DFT results

According to PBEsol, TiNbBi [P4/nmm] has an energy of formation of -0.06 eV per atom.

According to HSE06, Ni₂Al₃ [I4/mmm] has an energy of formation of -0.58 eV per atom. In experiments on Ni2Al3 (δ, P-3m1), the formation enthalpy is -283 kJ/mol (298 K).

According to r2SCAN, V₃Cr₃Sn₂ [R-3] (2/2 superlattice) has an energy of formation of 0.15 eV per atom.

At the WC level, Hf3Ru2Ir [P4/mmm] (remark: doubtful: it includes the strain energy of another functional's geometry) shows an energy of formation of -0.79 eV per atom.

According to LDA, TaOF₂ [P4/mmm] (remark: doubtful: it includes the strain energy of another functional's geometry) has an energy of formation of -3.06 eV per atom.

At the OFR2 level, ZrCuGa [P6₃/mmc] shows an energy of formation of -0.47 eV per atom.

According to r2SCAN, ScTaIr2Sb2 [Pmn21] has an energy of formation of -0.91 eV per atom.

At the PBEsol level, ordered Ba₀.₅Ca₀.₅Si₂ [P6/mmm] (2/2 superlattice) shows an energy of formation of -0.38 eV per atom.